Calculated properties

In dangling bond (backed by two As and two O) with added Cl near the interface of Al2O3 on In-terminated InAs(001), 1.0 Å beneath interface 1 in InAs, upper cation-terminated (001) InAs–Al2O3 interface / HISS (remark: one site in one model; shallow levels aren't counted; a lower structure may be missing; the passivant also bonds to other atoms; includes a wider rearrangement of the stack) / charge state stable throughout the band gap of InAs 0.00 e